First-principles data

With r2SCAN, we obtain for scandium iridium silicide (Sc$_{2}$Ir$_{3}$Si) [R-3m, No. 166] (remark: metallic, and in good metals electrons carry most of the heat) a ratio of bulk modulus to shear modulus of 2.23, a longitudinal acoustic velocity of 5.30 km/s, a transverse sound velocity of 2.81 km/s, an average sound velocity of 3.14 km/s, a Debye temperature T$_{D}$ of 371 K and a minimum lattice thermal conductivity κ$_{min}$ of 0.96 W m⁻¹ K⁻¹.
Calculations on barium erbium cobalt oxide (BaEr$_{2}$CoO$_{5}$) [Pnma, No. 62] with r2SCAN+U yield an average partial charge on barium by Bader partitioning of 1.54 e, an average partial charge on erbium by Bader partitioning of 2.15 e, an average partial charge on cobalt by Bader partitioning of 1.26 e and an average partial charge on oxygen by Bader partitioning of -1.42 e.